DFT results

Task: estimate the PET-OMat-S (machine-learned potential) result for Nb$_{3}$InC (Cmcm) (remark: without LO-TO splitting).
Answer: highest zone-center phonon frequency 650 cm-1

Q: What does DFT-PBEsol give for LaIrSiP (P4/nmm) (remark: without LO-TO splitting)?
A: The highest zone-center phonon frequency is 528 cm-1.

Task: estimate the MACE-MPA-0 (machine-learned potential) result for Sc3Ti5N8 (R-3m) (remark: without LO-TO splitting).
Answer: highest zone-center phonon frequency 592 cm-1

Q: What does MACE-MPA-0 (machine-learned potential) give for La3HgO (Pm-3m) (remark: without LO-TO splitting)?
A: The highest zone-center phonon frequency is 225 cm-1.

Q: What does DFT-PBEsol give for NbPd$_{2}$Al (P4/mmm) (remark: without LO-TO splitting)?
A: The highest zone-center phonon frequency is 312 cm-1.

Task: estimate the PET-OMat-S (machine-learned potential) result for Pt$_{2}$NiCuAl$_{6}$ (Amm2) (remark: without LO-TO splitting).
Answer: highest zone-center phonon frequency 392 cm-1

Task: estimate the PET-MAD-S 1.6 (machine-learned potential) result for calcium hexafluorosilicate (R$\bar{3}$) (remark: without LO-TO splitting).
Answer: highest zone-center phonon frequency 706 cm-1

Q: What does DFT-r2SCAN give for Lu3O8 (P-62m) (on the lattice of U3O8) (remark: without LO-TO splitting)?
A: The highest zone-center phonon frequency is 493 cm-1.